## CaCrO3 (C2/c)
r²SCAN+U results
distance to the next valence band of its spin: 0.00 eV

## RbLiMnI4 (I-4)
r²SCAN+U+rVV10 results
distance to the next valence band of its spin: 0.42 eV

## MnCr2Se3S (Cm)
r2SCAN results
distance to the next valence band of its spin: 0.00 eV

## YBiFe₆(BO₃)₈ (P2)
r²SCAN+U results
distance to the next valence band of its spin: 0.03 eV

## IrSbXeF₁₂ (Cc)
r²SCAN+rVV10 results
distance to the next valence band of its spin: 0.43 eV

## MnRh₂Te₄ (Fd-3m)
r²SCAN+rVV10 results
distance to the next valence band of its spin: 0.00 eV

## SrPdIrO₆ (P-31c)
r2SCAN results
distance to the next valence band of its spin: 0.15 eV

## RbRu(SO4)2 (C2/m)
r2SCAN results
distance to the next valence band of its spin: 0.30 eV

## Gd₂W₄O₁₅ (P2₁/c)
r2SCAN results
distance to the next valence band of its spin: 0.00 eV

## FeSe₂O₅ (C2/c)
r²SCAN+U results
distance to the next valence band of its spin: 0.00 eV

## Ba6Bi4O (P4/mnc)
r²SCAN+rVV10 results
distance to the next valence band of its spin: 0.00 eV

## DyFeTeO₆ (P-31c)
r²SCAN+U results
distance to the next valence band of its spin: 0.00 eV

## BaCeAgSe₃ (Cmcm)
r²SCAN+rVV10 results
distance to the next valence band of its spin: 0.00 eV
distance to the valence top of the other spin: 1.07 eV

## GeVO₄ (I4₁md)
r²SCAN+U results
distance to the next valence band of its spin: 0.04 eV

## Ca₃CoRhO₆ (C2/c)
r²SCAN+U results
distance to the next valence band of its spin: 0.00 eV

## K₃Pu(BO₃)₂ (C2/m)
r2SCAN results
distance to the next valence band of its spin: 0.09 eV
distance to the valence top of the other spin: 2.46 eV